Computed values

At the r2SCAN level, Si at the Σ3 symmetric tilt boundary with (112) boundary plane and [1-10] tilt axis in fcc Ir (most stable interstitial site, solute coverage of 1 atom per 0.72 nm²) (remark: this method missed its lab check) shows a solute binding energy relative to a substitutional site in bulk Ir, negative if bound of 0.18 eV.